Simulation summary

HoFe4Al8 [I4/mmm]
functional: r²SCAN
remark: 4f moments left out
site magnetic moment (max.): 1.99 μ_B
μ_0M_s: 0.43 T
Fermi-level spin polarization magnitude: 45 %
E(lowest non-FM order) − E(FM): 4 meV per magnetic atom

chalcopyrite BeSiAs2
functional: r²SCAN
total magnetic moment per atom: 0.00 μ_B/atom